DFT-PBEsol run on WGeSi (Cm) finished: volume = 14 A^3/atom
PET-OMat-S (machine-learned potential) run on B20 CoGe (P213), point defect Fe_Co, 1 in every 16 substituted finished: ΔE_sub = 0.2 eV
DFT (LDA) run on Ag2Li (P2/m), (001) face, 20.2 Å thin film finished: work function Φ = 3.6 eV
r²SCAN+D3(BJ) run on MoSe2 (P21/m), 2D form, 1 layer thick finished: cleaving energy = 0.4 J/m^2
DFT-PBE run on dhcp Co (P63/mmc), (0001) surface, 14.1 Å film finished: net spin moment = 1.6 μB/atom
DFT-PBEsol run on Au2CaO4 (I41/a) finished: calculated band-gap energy = 1.7 eV
DFT-PBEsol run on Zr3TiSi4 (Pm) finished: electronic DOS in a window of about ±0.4 eV centered on the Fermi energy = 0.342 states/eV per atom
DFT-PBEsol run on VTiHf2N4 (Cmmm) finished: electronic DOS in a window of about ±0.4 eV centered on the Fermi energy = 0.448 states/eV per atom, spin polarization near the Fermi level = 1.90 %, largest atomic spin magnetic moment = 1.086 μ_B
DFT-PBEsol run on Zn2GeSiN4 (Pc) finished: unit-cell parameter a = 5.109 Å, unit-cell edge length b = 6.330 Å, unit cell dimension c = 5.338 Å
PET-OMat-S+D3(BJ) (machine-learned potential) run on CdCl2 (R-3m), 2D form, 3 ML finished: cleaving energy = 0.2 J/m^2
r²SCAN+D3(BJ) run on CdBe3S2Te2 (R3m), neutral point defect V_Cd, calculated in a cell of 32 atoms finished: largest atomic spin magnetic moment = 0.000 μ_B
DFT-PBEsol run on AgCo (P-6m2), (11-20) face, 6.7 Å thin film finished: surface energy per unit area = 1.3 J/m^2
DFT (LDA) run on SnSi2Ge3 (I-4m2), (100) face, 4.1 Å film with H-terminated surfaces (remark: doubtful: it includes the strain energy of another functional's geometry) finished: excess energy per unit surface area vs. the bulk and free H2 molecules = 0.108 J/m^2
SevenNet-0 (machine-learned potential) run on In2Cu3ScO6 (C2/m) finished: lowest q = 0 optical phonon frequency ν_opt (minus sign if imaginary) = 49.77 cm-1
DFT-PBEsol run on Hf2Ti5IrSi8 (Pm), neutral Ti vacancy (site 4 of 5), 32-atom cell, from the pure elements finished: defect formation enthalpy ΔH_f = 2.4 eV
DFT-PBEsol run on GaScN2 (R-3m), (11-20) face, 7.8 Å thin film finished: surface energy per unit area = 2.4 J/m^2
DFT-r2SCAN run on WTaGe2Si2 (C2/m), (100) face, 16.4 Å thin film finished: work function Φ = 4.4 eV
DFT-PBE run on Ga2InN3 (P3m1), point defect C_N (site 2 of 6), 1 in every 18 substituted finished: unit-cell parameter a = 3.337 Å, unit cell dimension c = 16.48 Å, ⟨d_NN⟩ (dopant site, 4-fold coordination) = 2.005 Å, relative variation of the volume per atom = 0.563 %
PBEsol0 run on Ga3PAs2 (P3m1), neutral As vacancy (site 2 of 2), 24-atom cell (remark: doubtful) finished: total magnetization of the cell = 0.500 μ_B, largest atomic spin magnetic moment = 0.056 μ_B
DFT-PBEsol run on Ge3N4 (I-43d), neutral N vacancy, 28-atom cell finished: mean outward NN displacement Δr around the defect = -0.102 Å, max. displacement of host atoms = 0.142 Å
r²SCAN+D3(BJ) run on alpha-BeI2 (Ibam) finished: highest Γ-point phonon frequency of the simulation cell = 497.7 cm-1
PET-OMat-S (machine-learned potential) run on Pd2GeSi (Pmn21), (100) face, 5.2 Å thin film finished: surface energy per unit area = 1.0 J/m^2
DFT-PBEsol run on AlInPSb (Pmm2), neutral point defect P_In, 32-atom supercell, referenced to the pure elements finished: defect formation enthalpy ΔH_f = 1.6 eV
r²SCAN0 run on Ge3Si3N8 (C2), point defect In_Si (site 1 of 2), 1 in every 6 substituted finished: calculated largest E_g near the Fermi energy = 3.705 eV, calculated occupied-unoccupied gap = 0.000 eV, total magnetization of the cell = 1 μ_B, largest atomic spin magnetic moment = 0.137 μ_B
AM05 run on NiLaBN (P4/nmm), point defect S_N, dopant: S, 12.5% finished: electronic DOS in a window of about ±0.4 eV centered on the Fermi energy = 0.414 states/eV per atom
PBE+D3(BJ) run on Mg4S3Te (P3m1), point defect Cl_S (site 3 of 3), dopant: Cl, 16.7% (remark: doubtful) finished: total magnetization of the cell = 0.224 μ_B, largest atomic spin magnetic moment = 0.030 μ_B
PET-OMat-S (machine-learned potential) run on GaInPAs (R3m), neutral point defect As_In, biaxial ε_∥ = -0.75%, (0001) plane in the ordered lattice's basis, cell size 28 atoms, μ_i at pure-element values finished: defect formation enthalpy ΔH_f = 1.6 eV
HSE06@PBE run on Bi2O2Se (I4/mmm) finished: calculated largest E_g near the Fermi energy = 1.216 eV, calculated occupied-unoccupied gap = 1.216 eV
DFT-HSE06 run on InSc3N4 (Pmmm), neutral point defect V_In, calculated in a cell of 32 atoms (remark: doubtful: the moment doesn't fit the electron count, so bands are partly filled on this k-mesh) finished: calculated largest E_g near the Fermi energy = 0.702 eV, calculated occupied-unoccupied gap = 0.000 eV, total magnetization of the cell = 2 μ_B, largest atomic spin magnetic moment = 0.295 μ_B
DFT-PBEsol run on Hf3Ge2 (P4/mbm), neutral Hf vacancy (6-fold site), 30-atom cell finished: mean outward NN displacement Δr around the defect = -0.073 Å, max. displacement of host atoms = 0.153 Å
revPBE run on Nb (Im-3m) finished: electronic DOS in a window of about ±0.2 eV centered on the Fermi energy = 1.551 states/eV per atom, mean Fermi speed = 5.503 10⁵ m/s
DFT-PBE run on FeSb2, (010) film, about 10 Å thick, with Sn for the outermost Sb finished: average distance from each atom to its closest neighbor = 2.552 Å, geometric thickness (center to center of the outermost atoms) = 8.243 Å, substituent–host nearest-neighbor distance in the film = 2.574 Å